Crystal & Case & Method & Remark & Formation energy for EF in the middle of the band gap [eV] & Equilibrium charge state for a mid-gap Fermi level [e] \\
\hline
beta-Si₃N₄ & Li-for-Si substitution, using elemental reference phases for the atomic chemical potentials & r2SCAN with HSE06 band edges & an unsure finite-size correction; not checked against measurements & 3.88 & -3 \\